Calculations on C on O's site in Pb(OH)I [Pnma] with r²SCAN with HSE06 band edges (remark: further charges may be stable) yield a number of unpaired electrons per defect of charge +4 of 0.00, a number of unpaired electrons per defect of charge +3 of 1, a number of unpaired electrons per defect of charge +2 of 0.00, a number of unpaired electrons per defect of charge +1 of 1, a number of unpaired electrons per defect of charge -1 of 1 and a number of unpaired electrons per defect of charge -2 of 0.00.
Calculations on the point defect S$_{\mathrm{Zn}}$ in ZnAgPS$_4$ [Pna2$_1$] with r²SCAN with HSE06 band edges yield a number of unpaired electrons per defect of charge +2 of 0.00, a number of unpaired electrons per defect of charge +1 of 1, a number of unpaired electrons per defect of charge 0 of 0.00, a number of unpaired electrons per defect of charge -1 of 1 and a number of unpaired electrons per defect of charge -2 of 0.00.
Calculations on the point defect V$_{\mathrm{Cs}}$ in CsErZnSe$_3$ (cesium erbium zinc selenide) [Cmcm] with r²SCAN+rVV10 with HSE06 band edges (remark: further charges may be stable) yield a number of unpaired electrons per defect of charge 0 of 1 and a number of unpaired electrons per defect of charge -1 of 0.00.
Calculations on the point defect V$_{\mathrm{Zn}}$ in Sr$_3$ZnPdO$_6$ (strontium zinc palladium oxide) [R$\bar{3}$c] with r²SCAN with HSE06 band edges yield a number of unpaired electrons per defect of charge +1 of 1, a number of unpaired electrons per defect of charge 0 of 0.00, a number of unpaired electrons per defect of charge -1 of 1 and a number of unpaired electrons per defect of charge -2 of 0.00.
Calculations on interstitial O in Y3CuO6 [P-1] with r²SCAN with HSE06 band edges (remark: further charges may be stable) yield a number of unpaired electrons per defect of charge 0 of 0.00, a number of unpaired electrons per defect of charge -1 of 1 and a number of unpaired electrons per defect of charge -2 of 0.00.
Calculations on the point defect Mg$_{\mathrm{Ga}}$ in Ga$_2$SiS [I$\bar{4}$2d] with r²SCAN with HSE06 band edges yield a number of unpaired electrons per defect of charge +1 of 0.00, a number of unpaired electrons per defect of charge 0 of 1 and a number of unpaired electrons per defect of charge -1 of 0.00.
With r²SCAN with HSE06 band edges, we obtain for the point defect Sn$_{\mathrm{In}}$ in ordered AgIn$_{0.5}$Ga$_{0.5}$S$_2$ [I$\bar{4}$] (remark: further charges may be stable) a number of unpaired electrons per defect of charge +1 of 0.00 and a number of unpaired electrons per defect of charge 0 of 1.
Calculations on the point defect Ti$_{\mathrm{i}}$ in cubic TiSrO$_3$ with r²SCAN with HSE06 band edges (remark: further charges may be stable; The perfect crystal gains by a distortion that a defect or a carrier set off in the larger supercell, so it is probably unstable at 0 K, and these numbers are for the undistorted form) yield a number of unpaired electrons per defect of charge +4 of 0.00 and a number of unpaired electrons per defect of charge +3 of 1.
Calculations on Eu on Sr's site in SrBe2N2 [I4/mcm] with r²SCAN with HSE06 band edges yield a number of unpaired electrons per defect of charge +1 of 6 and a number of unpaired electrons per defect of charge 0 of 7.
Calculations on the point defect Ag$_{\mathrm{Hg}}$ in α-HgS with r²SCAN+rVV10 with HSE06 band edges yield a number of unpaired electrons per defect of charge +3 of 0.00, a number of unpaired electrons per defect of charge +1 of 0.00, a number of unpaired electrons per defect of charge 0 of 1 and a number of unpaired electrons per defect of charge -1 of 0.00.
With r²SCAN+rVV10 with HSE06 band edges, we obtain for the point defect Cd$_{\mathrm{Se}}$ in ordered Mg$_{0.5}$Cd$_{0.5}$Se [P3m1] (Wyck. 1a, frac. coords. 0 0 0.63) a number of unpaired electrons per defect of charge +2 of 0.00, a number of unpaired electrons per defect of charge +1 of 1 and a number of unpaired electrons per defect of charge 0 of 0.00.
Calculations on the point defect V$_{\mathrm{Cl}}$ in C$_{10}$Cl$_8$ [P2$_1$/c] (4e (0.25, 0.57, 0.26)) with r²SCAN+rVV10 with HSE06 band edges yield a number of unpaired electrons per defect of charge 0 of 1 and a number of unpaired electrons per defect of charge -1 of 0.00.